Simulation summary

r²SCAN run on ScZnSn (space group Pnma), (010) surface, 6.4 Å film finished: electron work function = 4.1 eV
r²SCAN run on AuBi2Sb (10-10) surface (space group R-3m), 11.2-Å-thick slab finished: N(E) within ~0.2 eV of EF = 0.483 states/eV per atom
PBEsol run on TiCo2Al, (100) film, about 9 Å thick (on the ordered crystal's own axes), with Ni for the outermost Al finished: spin polarization near the Fermi level = -31.67 %, maximum site-projected spin moment = 1.093 μB
r²SCAN+rVV10 run on HfAu2In (space group Fm-3m), Pb substituting for In (Pb_{In}), substitution level 1/8 finished: N(E) within ~0.4 eV of EF = 0.322 states/eV per atom